Simulation summary

crystal & space group & case & method & remark & result & experiment \\
\hline
Sr$_2$HfS$_4$ & Pbam, #55 & -1% uniaxial strain along [010] & GW (G0W0@HSE06) & - & calculated band gap 2.89 eV & - \\
Sc$_2$S$_2$Te & R3m, #160 & - & r2SCAN+rVV10 & - & formation energy -1.92 eV atom⁻¹ & - \\
B20 PtAl & P2$_1$3, #198 & -1.6% biaxial strain in the (111) plane & SCAN & - & D(E) averaged from about 0.2 eV below to about 0.2 eV above E$_F$ 0.180 states/eV per atom & - \\
Mg2Ga & P63/mmc & - & HSE06 & doubtful: it includes the strain energy of another functional's geometry & formation energy -0.04 eV atom⁻¹ & Mg2Ga (P-62c): formation enthalpy -27.2 kJ/mol (derived from measured fusion and liquid mixing enthalpies, fusion and mixing calorimetry) \\
Be$_2$SSe & P-4m2, #115 & at 2 GPa & PET-OMat-S (machine-learned potential) & - & lattice thermal conductivity at 300 K, averaged over x, y and z 88.95 W/mK; κ$_{lat}$ ⊥ c at 300 K 97.39 W/mK; c-axis phonon thermal conductivity κ$_{ph}$ at T = 300 K 72.09 W/mK; mean κ$_{lat}$ of the monoisotopic crystal at T = 300 K 125.6 W/mK & - \\
MoRh & P2/m, #10 & - & PBEsol & - & D(E) averaged from about 0.2 eV below to about 0.2 eV above E$_F$ 0.736 states/eV per atom & - \\
SrPbCdO$_2$Br$_2$ & Cm, #8 & - & mTASK & - & directionally averaged hole effective mass (harmonic mean) 1.961 m₀ & - \\
YTeH & P6$_3$/mmc, #194 & - & PBEsol & - & lowest ω$_{opt}$(Γ) (< 0 if imaginary) 97.62 1/cm; mean electronic dielectric constant ε$_∞$ 10.81; mean long-wavelength refractive index 3.287 & - \\
Ge$_9$C & R3m, #160 & +1.6% uniaxial strain along [0001] & PET-OMAD-S (machine-learned potential) & without LO-TO splitting & ω$_{max}$(Γ) 596 1/cm & - \\
CuZnHgBTe$_4$ & I-4, #82 & - & MS1 & doubtful: it includes the strain energy of another functional's geometry & formation energy -0.09 eV atom⁻¹ & - \\
CdZn$_4$S$_4$Te & R3m, #160 & - & r2SCAN & - & cell length a 3.977 Å; c 49.09 Å; density ρ 4.666 g/cc; mean nearest-neighbor separation 2.382 Å & - \\
InAl$_3$Sb$_3$As & R3m, #160 & - & PET-OMat-S (machine-learned potential) & - & lowest ω$_{opt}$(Γ) (< 0 if imaginary) 32.74 1/cm & - \\